Calculated properties

crystal, system, functional, minimum Hf bond length at the lowest-energy domain-wall site [Å], Hf Bader charge at the energetically favored wall site [e], "smallest Hf bond length, lower-energy domain [Å]", AIM charge of Hf (Bader partitioning) in the domain of lowest energy [e]
Hf in place of Zn at the 180° domain wall on (21-30) in wurtzite ZnO, "an IDB* with a kink every 2½ cells, whose step moves those kinks, charge +2, one defect per 89 Å² of wall", r2SCAN+rVV10, 1.97, 2.62, 1.96, 2.56